Computed values

Compound; Case; Functional; Remark; Result
a-HfO2 slab with 6.7 surface OH per nm²; "reaction Hf(NEtMe)4 → HfC12H32N4(H)* (in which the surface's O-H bond parts, with what it took from the surface in brackets; Hf(NEtMe)4 = tetrakis(ethylmethylamido)hafnium) at a full inhibitor layer of bis(dimethylamino)dimethylsilane (bound by SiMe2(NMe2)2 + H* → SiC4H12N* + C2H7N; 1.7 per nm²), 1.19 nm² periodic slab, gas held at 10 Pa"; transition-state theory on rev-vdW-DF2//r2SCAN+rVV10; "not checked against measurements; one patch of a glass that a learned potential made; with estimated vibrations"; "log10[k(250 °C)/s⁻¹] for the adsorbed precursor state reacting 5.8; log10 of the gross forward rate per site in s⁻¹ at 250 °C, not corrected for the reverse reaction -3.5"
amorphous Si2N2O surface terminated with 1.7 NH2, 3.4 OH and 3.4 NH groups per nm²; "reaction O-[C3H9Si]* + Hf(NMe2)4 → O-Hf(NMe2)3* + [C3H9Si]NMe2 (Hf(NMe2)4 = tetrakis(dimethylamido)hafnium) at a full inhibitor layer of (dimethylamino)trimethylsilane (bound by SiMe3(NMe2) + H* → SiC3H9* + C2H7N; 2.5 per nm²), less one molecule per cell,, cell footprint 1.18 nm²"; rev-vdW-DF2//r2SCAN+rVV10; "not checked against measurements; its edge-sharing tetrahedra may be unusually reactive; one patch of a glass that a learned potential made; the slab has a lower form"; "adsorbed-product state energy with respect to the isolated reactants 0.00 eV; overall energy change of reaction from isolated reactants to isolated products -0.58 eV"